DFT results

With r²SCAN, we obtain for RhMo$_2$Ta$_3$ (Cmmm) a G-modulus of 107 GPa, a modulus of elasticity of 281 GPa, a Poisson's ratio of 0.31, a mass density of 14.2 g/cm^3, a bulk modulus under hydrostatic loading of 247 GPa and a universal anisotropy factor A$_U$ of 0.30.
With r2SCAN+rVV10, we obtain for ordered TlSe$_{0.5}$S$_{0.5}$ (Fmmm) a Tl–S nearest-neighbor distance of 2.58 Å and a Tl–Se nearest-neighbor distance of 2.68 Å.
With r2SCAN+rVV10, we obtain for Sr$_4$SbNTe (Cmcm) a N quadrupolar coupling constant C$_Q$ (absolute value) of 1.05 MHz, a highest pure quadrupole resonance frequency of nitrogen of 0.802 MHz, an EFG V$_{zz}$ (Te) of -5.52 ×10²¹ V/m² and a η$_Q$(Te) of 0.15.
Calculations on NbHSeS (R3m) with r2SCAN+rVV10 yield a heat of formation of -0.94 eV/atom.